Simulation summary

Q: What does r2SCAN+rVV10 give for a surface O atom (bonded to 3 Mo, and to S of the adsorbate; 0.2 Å above the adsorbate-free surface's top heavy atom) beside reacted SF6 (split into F3S (on O) and 3 × F (on Mo)) on p(2×1)-O/Mo(110) (0.5 ML, threefold hollow) (coverage 0.89 per nm²) (remark: other products may be lower)?
A: The shortest O–Mo bond is 2.09 angstrom, the maximum O–Mo bond length is 2.18 angstrom and the distance from surface O to the bonded S atom of the adsorbate is 1.90 angstrom.

Task: estimate the LAK on r2SCAN geometries result for F-43m GaAs containing 8.1×10²⁰ cm⁻³ of Mg_Ga defects (3.7% of Ga sites) (periodic array of neutral dopants, at the undoped r2SCAN lattice, no spin-orbit coupling) (remark: the same calculation in HSE06 missed its lab check).
Answer: theoretical ΔE_g on doping (host-like band edges) -0.012 eV

Task: estimate the r²SCAN result for an O atom (bonded to 2 In, 1 Ga and 1 Zn; 3.55 Å from the defect) at interstitial H (charge -1; as H on metal; nearest metals Ga at 1.6 Å, Zn at 1.8 Å, Ga at 2.9 Å, In at 3.0 Å and Ga at 3.2 Å) in am-InGaZnO4 (remark: such values missed their lab check; a learned potential made the glass; usually not the lowest form at this charge).
Answer: oxygen-17 quadrupolar coupling C_Q -4.22 MHz and quadrupolar asymmetry 0.45

Task: estimate the PBE0-D3(BJ)//ωB97X-D3(BJ) result for the gas-phase dissociative ionization e⁻ + SnHMe → SnMe + H⁺ + 2 e⁻ (remark: not checked against measurements).
Answer: thermochemical reaction threshold ΔE(0 K) 16.13 eV

Task: estimate the HSE06 result for F interstitial in amorphous In-Zn-O (In:Zn = 1:2) (at a site where it rests at charge -1 as a fluoride ion, with F bonded to In at 2.19 Å, In at 2.34 Å, Fermi level at the conduction band minimum, against ½F2) (remark: a learned potential made the glass; not checked against measurements; one site in one model).
Answer: formation energy in charge state -1 -3.29 eV

Task: estimate the transition-state theory on HSE06-D3(BJ)//r2SCAN+rVV10 (no better than guessing on published processes) result for the initial uptake of TiBr4 with no inhibitor on Si(100)-(2×1):H with one H per dimer atom versus amorphous SiO2 with 4.1 OH nm⁻² (precursor at 10 Pa) (remark: r2SCAN+rVV10 missed its lab check on sticking probabilities; first steps on ideal surfaces, not a film's selectivity; one patch of a glass that a learned potential made; the limits are for a further step that takes 1 s or no time; the reference surface relaxed to a lower form; the slab has a lower form; this approach missed its lab check on selectivity; uptake on SiO2 is rough).
Answer: lower-bound log10 uptake selectivity (rate on H-terminated Si over rate on SiO2) at 250 °C -11.3, lower-bound log10 uptake selectivity (rate on H-terminated Si over rate on SiO2) at 400 °C -8.7, lower-bound log10 uptake selectivity (rate on H-terminated Si over rate on SiO2) at 550 °C -7.0, log₁₀ of the H-terminated Si to SiO2 uptake-rate ratio at 250 °C (upper limit) -6.3, log₁₀ of the H-terminated Si to SiO2 uptake-rate ratio at 400 °C (upper limit) -4.8 and log₁₀ of the H-terminated Si to SiO2 uptake-rate ratio at 550 °C (upper limit) -3.9

Task: estimate the r2SCAN + Boltzmann transport with a constant mean free path result for V8N (P42/mnm) (r2SCAN structure) (remark: this method missed its lab check; so anisotropic that a polycrystal's value can lie far from the mean).
Answer: n_H(295 K) from the magnitude of the mean Hall coefficient 3.45 ×10²² cm⁻³ and Hall mobility per nanometre of carrier mean free path (T = 295 K) 1.91 cm²/Vs

Task: estimate the ωB97M-V//ωB97X-D3(BJ) result for gaseous HfCl2(NH3)⁻ (anion of: amminedichlorohafnium).
Answer: ground-state 2S + 1 value 2

Q: What does rev-vdW-DF2 on r2SCAN+rVV10 geometries give for the reaction Si-O + H2O → Si-OH + H-O of one molecule with one Si-O bond in amorphous Al2SiO5 (at one 1.61 Å bond picked for a low transition state, with the attacked Si bonded to 4 O, and the leaving O to 1 Si and 1 Al at an angle of 122° to the bond) (remark: not checked against measurements; a learned potential made the glass; other bonds change too; the search is unsure in glasses with a metal)?
A: The E(pre-reaction complex) − E(empty glass) − E(free molecule) is -0.64 eV.

Task: estimate the PBE0-D3(BJ)/SMD//B3LYP-D4 with 12 explicit outer waters result for the aqueous-phase ligand exchange [Mn(H2O)6]²⁺ + HO2⁻ → [Mn(HO2)(H2O)5]⁺ + H2O (ligand, in any protonation state: peroxide) (remark: the same calculation in ωB97M-V/SMD missed its lab check; the method's mean absolute error on like measurements is 2.2 log units).
Answer: base-10 logarithm of the binding constant K at 25 °C 3.0

Q: What does RPBE give for the Si adatom on TaSi2(10-10) (C40 phase, Si-terminated) (top atoms shifted to the lowest form found in the cut's own cell) (remark: not checked against measurements; its lowest form is Si vacancy plus 2 × Si adatom; this form of the face wouldn't be stable in equilibrium)?
A: The E_f^eff at 300 °C (relative to stoichiometric bulk) is -0.27 eV.

Task: estimate the HSE06-D3(BJ)//r2SCAN+rVV10 result for the reaction Ni* + NH3(g) → Ni(NH3)* at a top Ni atom (originally bonded to 5 Cl) on NiCl2(10-14) (1.44 nm² cell) (remark: not checked against measurements).
Answer: reaction energy for uptake of the ligand -1.18 eV

Task: estimate the r2SCAN+rVV10 result for wurtzite Zn0.67Mg0.33O with S on 4.17% of the anion sites (stress-free, one quasi-random Zn32Mg16O46S2 cell).
Answer: volume per cation 23.93 Å³, c/a ratio 1.592 and u_avg (wurtzite internal parameter) 0.3831

Q: What does r²SCAN give for the Al–vacancy complex (AlSi–VO) in quartz (silica) (P3221) (charge -1)?
A: The atoms-in-molecules (AIM) charge of one silicon atom 1.9 Å from the defect's center is 1.78 e, the atoms-in-molecules (AIM) charge of one oxygen atom 2.0 Å from the defect's center is -1.62 e, the O Bader charge averaged over 2 atoms located 2.1 Å from the center of the defect is -1.62 e, the atoms-in-molecules (AIM) charge of one oxygen atom 2.9 Å from the defect's center is -1.63 e, the atoms-in-molecules (AIM) charge of one oxygen atom 3.0 Å from the defect's center is -1.62 e and the atoms-in-molecules (AIM) charge of one oxygen atom 3.1 Å from the defect's center is -1.63 e.

Task: estimate the LDA result for polar orthorhombic (Pca21) Hf0.5Zr0.5O2 with Al on 12.5% of the cation sites and Ta on 12.5% of the cation sites (stress-free, one quasi-random Hf12Zr12Al4Ta4O64 cell, single domain, axis 1 the long one and 3 along the polarization as counted from fluorite) (remark: not checked against measurements).
Answer: stress-form piezoelectric constant (e31) -2.10 C m⁻², stress-form piezoelectric constant (e32) -1.49 C m⁻², stress-form piezoelectric constant (e15) -0.24 C m⁻² and stress-form piezoelectric constant (e24) 1.08 C m⁻²

Q: What does LDA give for wz-AlN with a cation-site Y concentration of 8.33% ((0001) film at -1% biaxial strain, one quasi-random Al44Y4N48 cell, single domain) (remark: not checked against measurements)?
A: The elastic stiffness C11 is 362 GPa, the elastic stiffness C12 is 157 GPa, the elastic stiffness C13 is 125 GPa, the elastic stiffness C33 is 339 GPa and the elastic stiffness C44 is 98 GPa.

Q: What does rev-vdW-DF2 on r2SCAN+rVV10 geometries give for the reaction Si-O + HF → Si-F + H-O of one molecule with one Si-O bond in carbon-doped oxide (SiCOH) with one CH3 for every three Si (amorphous Si30C10O55H30 model) (at one 1.6 Å bond picked as typical, with the attacked Si bonded to 4 O, and the leaving O to 2 Si at an angle of 164° to the bond) (remark: not checked against measurements; the glass is a bond-switching model)?
A: The E(pre-reaction complex) − E(empty glass) − E(free molecule) is -0.39 eV.

Q: What does rev-vdW-DF2 give for the surface reaction c-C6(ads) → chain-C6(ads) on Ir(111) (chain-C6: a chain of bare carbon atoms, ring-C6: a ring of bare carbon atoms)?
A: The stretched C–C distance of the dissociating bond in the transition state is 2.31 angstrom, the magnitude of the imaginary frequency at the transition state in the rigid-slab approximation is 456 cm⁻¹, the net adsorbate charge at the transition state from Bader analysis is -1.12 e and the zero-point vibrational energy correction to the forward reaction barrier is -0.10 eV.

Q: What does r²SCAN give for O at a substitutional site (OGe) in α-germanium?
A: The closest oxygen–germanium distance, charge state 0 is 1.92 angstrom, the off-centre displacement of the O atom at charge 0 is 0.65 angstrom, the closest oxygen–germanium distance, charge state -1 is 1.85 angstrom, the off-centre displacement of the O atom at charge -1 is 1.02 angstrom, the closest oxygen–germanium distance, charge state -2 is 1.85 angstrom and the off-centre displacement of the O atom at charge -2 is 1.37 angstrom.

Task: estimate the RPBE//r2SCAN+rVV10 result for the reaction N-H* + HfCl4 → N-HfCl3* + HCl (first ligand exchange) on AlN(10-10) surface terminated by one NH2 per top-layer Al and one H per top-layer N (0.93 nm² cell) (remark: not checked against measurements; other bonds change too).
Answer: reaction energy ΔE, separated reactants → separated products 0.54 eV, product-complex energy relative to the separated reactants (products adsorbed, not yet desorbed) 0.12 eV and energy of desorption of the gaseous product 0.43 eV

Task: estimate the ωB97M-V//PBE0-D3(BJ) result for gaseous Fe(acnac)3 (acnac: 4-methylamino-3-penten-2-onato) (remark: a ground state's spin is unsure).
Answer: energy of the sextet relative to the doublet 8.5 kJ/mol and energy of the quartet relative to the doublet 45.4 kJ/mol

Task: estimate the r2SCAN+rVV10 result for a substrate-free ZrO2 film 8 cation layers thick, cut parallel to the (100) plane of the cubic Fm-3m crystal (bare, held to its symmetry) (remark: not checked against measurements).
Answer: energy of the uncleaved crystal above the bulk monoclinic phase (space group P21/c) 138.1 meV per cation

Q: What does r2SCAN+rVV10 give for ZrO2 in the tetragonal P42/nmc structure with Gd replacing 6.25% of the cations, charge-balanced by vacancies on 1.56% of the O sites (clamped to the polar phase's (111) plane at -2% biaxial strain, in its own lowest orientation, one quasi-random Zr30Gd2O63 cell)?
A: The mean net Bader charge of Gd is 2.22 e, the mean net Bader charge of Zr is 2.69 e and the mean net Bader charge of O is -1.35 e.

Task: estimate the RPBE//rev-vdW-DF2 result for Ru(dmbd)(CO)2 adsorbed on Ru/Si-terminated CsCl-type RuSi(110) (dmbd: 2,3-dimethylbutadiene) (remark: the same calculation in rev-vdW-DF2 missed its lab check).
Answer: formation energy referenced to solid Ru and gas-phase CH4, H2O and H2 9.95 eV